DFT (r2SCAN) predicts that RbKTe5 (space group Cm) (remark: without LO-TO splitting) has a top optical phonon of 166 cm-1.
DFT-PBEsol gives Ge₄SSe₂Te (space group P4mm) (remark: without LO-TO splitting) a top optical phonon of 247 cm-1.